Calculated properties

Task: estimate the PBEsol result for RuV<sub>2</sub>Ta (#216).
Answer: minimum optical phonon frequency ω<sub>min</sub> at the Γ point (imaginary modes negative) 205.1 cm⁻¹

Q: What does PET-MAD-S 1.6 (machine-learned potential) give for Al<sub>3</sub>Ga<sub>2</sub>PAs<sub>4</sub> (#44)?
A: The minimum optical phonon frequency ω<sub>min</sub> at the Γ point (imaginary modes negative) is 64.47 cm⁻¹.

Q: What does PBEsol give for SnWS<sub>3</sub>Se (#44)?
A: The minimum optical phonon frequency ω<sub>min</sub> at the Γ point (imaginary modes negative) is 26.29 cm⁻¹.

Q: What does PBEsol give for Mo<sub>4</sub>V (#12)?
A: The minimum optical phonon frequency ω<sub>min</sub> at the Γ point (imaginary modes negative) is 167.0 cm⁻¹.

Task: estimate the SevenNet-l3i5 (machine-learned potential) result for Cu<sub>2</sub>AgPSe<sub>4</sub> (#121).
Answer: minimum optical phonon frequency ω<sub>min</sub> at the Γ point (imaginary modes negative) 16.01 cm⁻¹

Q: What does PET-OMat-S (machine-learned potential) give for barium copper chromium arsenide (BaCuCrAs₂) (I-4m2, tetragonal)?
A: The minimum optical phonon frequency ω<sub>min</sub> at the Γ point (imaginary modes negative) is 76.03 cm⁻¹.

Task: estimate the PBEsol result for VTiZr<sub>2</sub>C<sub>4</sub> (#160).
Answer: minimum optical phonon frequency ω<sub>min</sub> at the Γ point (imaginary modes negative) 140.4 cm⁻¹

Task: estimate the SevenNet-0+D3(BJ) (machine-learned potential) result for OsMgO<sub>4</sub> (#65).
Answer: minimum optical phonon frequency ω<sub>min</sub> at the Γ point (imaginary modes negative) 129.3 cm⁻¹

Task: estimate the MACE-MPA-0 (machine-learned potential) result for Ba2Ta2O7 (C2/m).
Answer: minimum optical phonon frequency ω<sub>min</sub> at the Γ point (imaginary modes negative) 60.60 cm⁻¹

Q: What does PET-OMat-S (machine-learned potential) give for Zr4NiGa (P4/mcc)?
A: The minimum optical phonon frequency ω<sub>min</sub> at the Γ point (imaginary modes negative) is 87.43 cm⁻¹.

Q: What does PBEsol give for Cr<sub>3</sub>V<sub>3</sub>Ge<sub>2</sub> (#155)?
A: The minimum optical phonon frequency ω<sub>min</sub> at the Γ point (imaginary modes negative) is 155.8 cm⁻¹.

Q: What does PET-OMAD-S (machine-learned potential) give for LaTaSi3 (P63/mmc)?
A: The minimum optical phonon frequency ω<sub>min</sub> at the Γ point (imaginary modes negative) is 83.14 cm⁻¹.